Calculated properties

We ran a mean-field microkinetic model on rev-vdW-DF2 (worse than guessing on published processes) on CoSi₂ growth by thermal ALD from the tetramethylethylenediamine complex Co(tmeda)Cl₂ followed by SiH₄ on a CoSi₂(110) surface terminated by both Co and Si (doses: 10 Pa for 2 s then 100 Pa for 10 s, with 5 s purges, tmeda: tetramethylethylenediamine) (remark: this model missed its lab check; growth from the precursor alone may be false; the model has no sink for the precursor's carbon, so any that stays limits growth; some by-products' volatility is assumed; saturation is unsure, as dense layers rebuild the surface; self-limited growth, with solid C favoured) and found that its net growth per cycle (GPC) of Co at 200 °C is 5.6 atoms/nm² and its net growth per cycle (GPC) of Si at 200 °C is 11 atoms/nm².
When thermal ALD of CoAl on Al/Co-terminated CoAl(110) using CoCl₂ and then AlH(CH₃)₂ (doses: 10 Pa for 2 s then 100 Pa for 10 s, with 5 s purges) is calculated with a mean-field microkinetic model on r²SCAN+rVV10//rev-vdW-DF2 (worse than guessing on published processes) (remark: this model missed its lab check; growth may be false or begin too cold, as the functionals may put it too far downhill; growth from the precursor alone may be false; some by-products' volatility is assumed; the slab's lower magnetic state isn't used; the cycles deposit an excess of the co-reactant's metal, off the film's composition, with solid C favoured; the co-reactant alone keeps depositing its own metal), the net growth per cycle (GPC) of Co at 400 °C is 2.4 atoms/nm².
We ran a mean-field microkinetic model on rev-vdW-DF2 (worse than guessing on published processes) on thermal ALD of Co on Co(0001) from Co(tmeda)Cl2, then NH3 (doses: 10 Pa for 2 s then 100 Pa for 10 s, with 5 s purges, tmeda: tetramethylethylenediamine) (remark: this model missed its lab check; depends on steps whose barriers are unknown; the model has no sink for the precursor's carbon, so any that stays limits growth; no growth of Co; that may be false, as this functional puts deposition too far uphill) and found that its net growth per cycle (GPC) of Co at 300 °C is 0.00 atoms/nm² and its net growth per cycle (GPC) of Co at 400 °C is 0.0078 atoms/nm².
When thermal ALD of CoSi on Co/Si-terminated CoSi(100) from Co(iPr-amd)2, then SiH2I2 (doses: 10 Pa for 2 s then 100 Pa for 10 s, with 5 s purges, iPr-amd: N,N'-diisopropylacetamidinate) is calculated with a mean-field microkinetic model on optB88-vdW//rev-vdW-DF2 (worse than guessing on published processes) (remark: this model missed its lab check; growth from the precursor alone may be false; the precursor already loosens a ligand as it lands; the model has no sink for the precursor's carbon, so any that stays limits growth; some by-products' volatility is assumed; no growth of CoSi, with solid Si3N4 favoured; that may be false, as this functional puts deposition too far uphill; not yet steady), the net growth per cycle (GPC) of Co at 100 °C is 0.00 atoms/nm² and the net growth per cycle (GPC) of Si at 100 °C is 0.0070 atoms/nm².